Calculated properties

compound; symmetry; functional; density of states at the Fermi level [per eV per atom]
C3Cr4Ge3Hf2; C2/c, monoclinic; DFT-r2SCAN; 0.47